Computed values

Compound, Symmetry, System, Functional, Remark, Result
wurtzite GaN, -, "substitutional Li impurity at the Ga site complexed with a Li interstitial defect, charge 0, spin 1/2, about Cs symmetry, nucleus: Li with 3 N at 1.96 to 2.05 Å, 1 Li at 2.03 Å and 4 Ga at 2.43 to 2.62 Å, part of the defect, 1.96 Å from the atom with the most spin", HSE06 hybrid DFT, -, ⁷Li Fermi contact coupling A_iso 10.6 MHz; anisotropic ⁷Li hyperfine constant b (A∥ = a + 2b) 4.16 MHz; ⁷Li quadrupole coupling constant (QCC) -0.27 MHz; EFG asymmetry (Vxx − Vyy)/Vzz 0.14; spin density integrated over the atom's Voronoi cell 0.029 electrons; Ns↑ − Ns↓ in the atom's PAW sphere 0.001 electrons
InGaZnO4, P2/m, "Ga on Zn's site next to Li on Zn's site, Ga and Zn ordered in rows, charge +1, spin 1/2, about C1 symmetry, nucleus: Li with 4 O at 1.92 to 2.03 Å, part of the defect, 2.01 Å from the atom with the most spin", r2SCAN on HSE06 geometries, -, ⁷Li Fermi contact coupling A_iso -2.80 MHz; anisotropic ⁷Li hyperfine constant b (A∥ = a + 2b) 2.21 MHz; ⁷Li quadrupole coupling constant (QCC) -0.12 MHz; spin density integrated over the atom's Voronoi cell -0.005 electrons
wurtzite AlN, -, "substitutional Li impurity at the Al site complexed with a substitutional Si impurity at the Al site, charge 0, spin 1/2, about C1 symmetry, nucleus: Li with 4 N at 1.93 to 2.36 Å, part of the defect, 2.36 Å from the atom with the most spin", PBEsol on HSE06 geometries, -, ⁷Li Fermi contact coupling A_iso -0.55 MHz; anisotropic ⁷Li hyperfine constant b (A∥ = a + 2b) 1.72 MHz; ⁷Li quadrupole coupling constant (QCC) -0.32 MHz; spin density integrated over the atom's Voronoi cell 0.021 electrons
low quartz (SiO2), -, "substitutional B impurity at the Si site complexed with a Li interstitial defect, charge -1, spin 1/2, about C1 symmetry, nucleus: Li with 3 O at 1.86 to 2.09 Å, 1 B at 2.42 Å and 1 Si at 2.60 Å, part of the defect, 2.6 Å from the atom with the most spin", HSE06 hybrid DFT, this charge is never the stable one, ⁷Li Fermi contact coupling A_iso 45.4 MHz; anisotropic ⁷Li hyperfine constant b (A∥ = a + 2b) 4.15 MHz; ⁷Li quadrupole coupling constant (QCC) 0.15 MHz; spin density integrated over the atom's Voronoi cell 0.187 electrons; Ns↑ − Ns↓ in the atom's PAW sphere 0.006 electrons; l = 1 component of the spin population in the atom's PAW sphere 0.010 electrons